Simulation summary

Crystal & Symmetry & Method & Result \\
\hline
orthorhombic Al$_{5}$CuZr$_{2}$ & #55 & DFT-r2SCAN & maximum ρλ over the transport axes 18.4 ×10⁻¹⁶ Ω m² \\
NaLi2TlCl6 & R3 & DFT-r2SCAN & energy above the ground-state hull 10 meV atom⁻¹; cohesive energy 3.00 eV per atom; volumetric mass density 3.33 g/cm3; heat of formation with spin-orbit effects included -1.582 eV per atom \\
monoclinic AuKPSe$_{2}$S & #12 & r2SCAN+rVV10 & Se 4p-band center vs. VBM (occupied states) -2.86 eV; sulfur 3p occupation number per atom 4.7; S 3p-band center vs. VBM (occupied states) -2.51 eV \\
Ho2O3 & C2/m & DFT-r2SCAN & m$_{e}$* 1.10 m_e \\
cubic VCdCs$_{2}$Br$_{6}$ & #225 & r2SCAN+U+rVV10 & calculated bandgap energy 1.69 eV \\
rhombohedral IrRh$_{3}$Na$_{4}$Se$_{8}$ & #166 & DFT-r2SCAN & atomic volume 20.4 Å^3/atom \\
Tl3Bi2NpTe6 & C2/m & r2SCAN+rVV10 & Te 5p-band center vs. VBM (occupied states) -2.32 eV \\
YMnAl3 & Pnma & DFT-r2SCAN & bulk modulus B$_{0}$ 78 GPa \\
Ba2Rh3IrSn4 & P-4m2 & DFT-r2SCAN & atomic volume 23.3 Å^3/atom \\
orthorhombic WNpRbO$_{6}$ & #74 & r2SCAN+U & energy above the ground-state hull 70 meV atom⁻¹; volumetric mass density 6.42 g/cm3 \\
orthorhombic KMn$_{4}$P$_{3}$O$_{12}$ & #62 & r2SCAN+U & ΔE$_{f}$ -2.46 eV per atom \\
monoclinic PuNpBr$_{5}$ & #11 & r2SCAN+rVV10 & atomic volume 30.9 Å^3/atom \\